Simulation summary

r²SCAN+rVV10 run on polar o-phase (Pca21) ZrO₂ (001) film with 6 layers of metal ions and vacuum on both sides, polar axis c, with 2 × (O added as a peroxide) on each face per 27 Å² cell, faces named by its polarization as cut (remark: not checked against measurements; the film left that phase as it relaxed, and what it became depends on the search) finished: mean bond length of peroxide O bound to 2 cations (at the polarization's positive face) = 2.15 Å, mean Bader charge of peroxide O bound to 2 cations (at the polarization's positive face) = -0.69 e
r²SCAN+rVV10 run on m-Hf₀.₅Zr₀.₅O₂ (1̄11) slab in vacuum (P21/c, 5 cation layers), 1 additional O incorporated as peroxide at each surface, cell area 44 Å², Hf and Zr on alternating atomic planes (remark: not checked against measurements) finished: mean bond length of peroxide O bound to 2 cations (at the face with the higher vacuum level) = 2.24 Å, mean Bader charge of peroxide O bound to 2 cations (at the face with the higher vacuum level) = -0.62 e, mean bond length of peroxide O bound to 3 cations (at the face with the higher vacuum level) = 2.24 Å, mean Bader charge of peroxide O bound to 3 cations (at the face with the higher vacuum level) = -0.79 e